First-principles data

Task: estimate the ωB97M-V/C-PCM//B3LYP-D4 result for the aqueous reaction HF + Si(OH)3(OSi(OH)2(NHSiH3)) → SiH3(NH2) + Si(OH)3(OSiF(OH)2) (undissociated molecules at 1 mol/L in pure water, no explicit solvent) (remark: checked against only a few measurements).
Answer: Gibbs energy of reaction at 25 °C -72.2 kJ/mol

Task: estimate the ωB97M-V/SMD//B3LYP-D4 result for the aqueous reaction H3PO4 + H4O7Si4 (SMILES O[Si]12O[SiH]3O[SiH](O[SiH](O3)O1)O2) → H2O + H5O10PSi4 (SMILES O=P(O)(O)O[Si]12O[SiH]3O[SiH](O[SiH](O3)O1)O2) (undissociated molecules at 1 mol/L in pure water, no explicit solvent) (remark: checked against only a few measurements).
Answer: Gibbs energy of reaction at 25 °C 18.0 kJ/mol and electronic energy of reaction 2.0 kJ/mol

Task: estimate the ωB97M-V/SMD//B3LYP-D4 result for the H2O + Si(OH)(OSiH3)2(NHSiH3) reaction yielding SiH3(NH2) + Si(OH)2(OSiH3)2 in water (in pure water, 1 M undissociated molecules, continuum solvation only) (remark: checked against only a few measurements).
Answer: Gibbs energy of reaction at 25 °C -36.1 kJ/mol and electronic energy of reaction -17.5 kJ/mol

Q: What does ωB97M-V/SMD//B3LYP-D4 give for the HF + Si(OH)2(SiH3)2 reaction yielding SiF(OH)2(SiH3) + SiH4 in water (in pure water, 1 M undissociated molecules, continuum solvation only) (remark: checked against only a few measurements; the continuum hydrates HF too weakly)?
A: The Gibbs energy of reaction at 25 °C is -163.4 kJ/mol and the electronic energy of reaction is -156.4 kJ/mol.

Q: What does ωB97M-V/C-PCM//B3LYP-D4 give for the HF + Si(OH)2(OSiH3)2 reaction yielding SiH3(OH) + SiF(OH)2(OSiH3) in water (in pure water, 1 M undissociated molecules, continuum solvation only) (remark: checked against only a few measurements)?
A: The Gibbs energy of reaction at 25 °C is -24.1 kJ/mol.

Q: What does PBE0-D3(BJ)/SMD//B3LYP-D4 give for the solution-phase reaction HCl + Zn(OH)(OSn(OH)3)(H2O)2 → SnCl(OH)3 + Zn(OH)2(H2O)2 (H2O solvent) (in pure water, 1 M undissociated molecules, continuum solvation only) (remark: checked against only a few measurements)?
A: The Gibbs energy of reaction at 25 °C is -56.8 kJ/mol.

Task: estimate the r2SCAN-D4/SMD//B3LYP-D4 result for the H2O2 + SiH2(OH)(SiH2SiH3) reaction yielding H2O + SiH2(OH)(OSiH2SiH3) in water (in pure water, 1 M undissociated molecules, continuum solvation only) (remark: checked against only a few measurements).
Answer: Gibbs energy of reaction at 25 °C -510.6 kJ/mol

Q: What does ωB97M-V/SMD//B3LYP-D4 give for the aqueous reaction H2SO4 + Ga(OH)2(OGa(OH)2(H2O))(H2O) → S(O)2(OH)(OGa(OH)2(H2O)) + Ga(OH)3(H2O) (in pure water, 1 M undissociated molecules, continuum solvation only) (remark: checked against only a few measurements)?
A: The Gibbs energy of reaction at 25 °C is -17.7 kJ/mol and the electronic energy of reaction is -25.6 kJ/mol.

Q: What does r2SCAN-D4/SMD//B3LYP-D4 give for the reaction CH3COOH + Si(NH2)4 → Si(NH2)3(OC(O)(CH3)) + NH3 in aqueous solution (in pure water, 1 M undissociated molecules, continuum solvation only) (remark: checked against only a few measurements)?
A: The Gibbs energy of reaction at 25 °C is -39.4 kJ/mol.

Task: estimate the PBE0-D3(BJ)/SMD//B3LYP-D4 result for the aqueous reaction HF + GeH3(OH) → H2O + GeH3F (undissociated molecules at 1 mol/L in pure water, no explicit solvent) (remark: checked against only a few measurements; the continuum hydrates HF too weakly).
Answer: Gibbs energy of reaction at 25 °C -29.4 kJ/mol

Q: What does ωB97M-V/SMD//B3LYP-D4 give for the Br2 + S(GeH3)(GeH2OH) reaction yielding SBr(GeH3) + GeH2Br(OH) in water (in pure water, 1 M undissociated molecules, continuum solvation only) (remark: checked against only a few measurements)?
A: The Gibbs energy of reaction at 25 °C is -74.7 kJ/mol and the electronic energy of reaction is -69.3 kJ/mol.

Q: What does r2SCAN-D4/SMD//B3LYP-D4 give for the aqueous reaction HF + Si(NH2)3(NHSi(OH)3) → SiF(NH2)3 + Si(OH)3(NH2) (undissociated molecules at 1 mol/L in pure water, no explicit solvent) (remark: checked against only a few measurements; the continuum hydrates HF too weakly)?
A: The Gibbs energy of reaction at 25 °C is -85.2 kJ/mol.

Q: What does r2SCAN-D4/SMD//B3LYP-D4 give for the aq. reaction yielding CH4 + Si(OH)3(OP(O)(OH)2) from Si(OH)3(CH3) + H3PO4 (in pure water, 1 M undissociated molecules, continuum solvation only) (remark: checked against only a few measurements)?
A: The Gibbs energy of reaction at 25 °C is -95.3 kJ/mol.

Q: What does ωB97M-V/C-PCM//B3LYP-D4 give for H2O2 + Nb(O)(OH)2(NHNb(O)(OH)2) → Nb(O)(OH)2(NH2) + Nb(O)(OH)2(OOH) (in water) (in pure water, 1 M undissociated molecules, continuum solvation only) (remark: checked against only a few measurements)?
A: The Gibbs energy of reaction at 25 °C is -39.7 kJ/mol.

Task: estimate the DLPNO-CCSD(T)/CBS//B3LYP-D4 plus ωB97M-V/SMD solvation result for the aqueous reaction SiF2(NH2)(N(SiH3)2) + H3PO4 → SiF2(NH2)(OP(O)(OH)2) + SiH3(NHSiH3) (in pure water, 1 M undissociated molecules, continuum solvation only) (remark: checked against only a few measurements).
Answer: Gibbs energy of reaction at 25 °C -29.4 kJ/mol

Q: What does LC-ωPBE-D3(BJ)/SMD//B3LYP-D4 give for the H2O2 + InCl2(SbH2)(H2O) reaction yielding H2O + InCl2(OSbH2)(H2O) in water (in pure water, 1 M undissociated molecules, continuum solvation only) (remark: checked against only a few measurements)?
A: The Gibbs energy of reaction at 25 °C is -289.7 kJ/mol.

Q: What does DLPNO-CCSD(T)/CBS//B3LYP-D4 plus ωB97M-V/SMD solvation give for HF + B(NH2)2(NHB(OH)(NH2)) → B(NH2)3 + BF(OH)(NH2) (in water) (in pure water, 1 M undissociated molecules, continuum solvation only) (remark: ωB97M-V favors borates' fluorination far too much, to judge by measurements; the continuum hydrates HF too weakly)?
A: The Gibbs energy of reaction at 25 °C is -55.7 kJ/mol.

Q: What does PBE0-D3(BJ)/SMD//B3LYP-D4 give for the process Si(OH)3(OSi(OH)3) + H2O → Si(OH)4 + Si(OH)4 under aqueous conditions (in pure water, 1 M undissociated molecules, continuum solvation only) (remark: checked against only a few measurements)?
A: The Gibbs energy of reaction at 25 °C is 0.2 kJ/mol.

Q: What does DLPNO-CCSD(T)/CBS//B3LYP-D4 plus ωB97M-V/SMD solvation give for the aqueous reaction HF + Ti(OH)3(OTi(OH)3) → TiF(OH)3 + Ti(OH)4 (undissociated molecules at 1 mol/L in pure water, no explicit solvent) (remark: checked against only a few measurements; the continuum hydrates HF too weakly)?
A: The Gibbs energy of reaction at 25 °C is -19.1 kJ/mol.

Task: estimate the LC-ωPBE-D3(BJ)/SMD//B3LYP-D4 result for the CH3C(O)OOH + GeH(GeH3)(SiH3)2 reaction yielding CH3COOH + GeH(GeH3)(SiH3)(OSiH3) in water (in pure water, 1 M undissociated molecules, continuum solvation only) (remark: checked against only a few measurements).
Answer: Gibbs energy of reaction at 25 °C -409.9 kJ/mol

Q: What does LC-ωPBE-D3(BJ)/SMD//B3LYP-D4 give for the HF + B(OH)2(NHSiH3) reaction yielding SiH3(NH2) + BF(OH)2 in water (in pure water, 1 M undissociated molecules, continuum solvation only) (remark: ωB97M-V favors borates' fluorination far too much, to judge by measurements; the continuum hydrates HF too weakly)?
A: The Gibbs energy of reaction at 25 °C is -37.2 kJ/mol.

Task: estimate the PBE0-D3(BJ)/SMD//B3LYP-D4 result for the solution-phase reaction NH2OH + In(OH)2(OIn(OH)2(H2O))(H2O) → In(OH)2(ONH2)(H2O) + In(OH)3(H2O) (H2O solvent) (in pure water, 1 M undissociated molecules, continuum solvation only) (remark: checked against only a few measurements).
Answer: Gibbs energy of reaction at 25 °C 19.5 kJ/mol

Q: What does ωB97M-V/SMD//B3LYP-D4 give for the solution-phase reaction HF + Sc(OH)2(NHSc(OH)2(H2O))(H2O) → Sc(OH)2(NH2)(H2O) + ScF(OH)2(H2O) (H2O solvent) (in pure water, 1 M undissociated molecules, continuum solvation only) (remark: checked against only a few measurements; the continuum hydrates HF too weakly)?
A: The Gibbs energy of reaction at 25 °C is -114.1 kJ/mol and the electronic energy of reaction is -104.5 kJ/mol.

Task: estimate the ωB97M-V/C-PCM//B3LYP-D4 result for the H2O2 + Si(GeH3)(SiH3)2(SiH2OH) reaction yielding H2O + Si(GeH3)(SiH3)2(OSiH2OH) in water (in pure water, 1 M undissociated molecules, continuum solvation only) (remark: checked against only a few measurements).
Answer: Gibbs energy of reaction at 25 °C -501.4 kJ/mol